r2SCAN+rVV10 predicts that the reaction Zr(NMe2)* + F* + HNMe2(g) → Zr(NMe2)2* + HF(g) at a top Zr atom (originally bonded to already come out onto the surface, 6.4 Å from its site, and has 6 F) on fluorinated m-ZrO$_2$($\bar{1}$11) with 18.0 F/nm² (in a rebuilt form of the surface, 1.33 nm² cell) (remark: not checked against measurements; includes a rearrangement of the surface; the surface has many rebuilt forms, and lower ones may exist; the surface is metastable, as it has a lower form) has a reaction energy of the ligand's uptake of 0.94 eV. CCSD(T)//ωB97X-D3(BJ) gives gaseous AlFI2 (name: fluorodiiodoaluminium) a vertical IP of 10.00 eV and an IP_ad of 9.80 eV.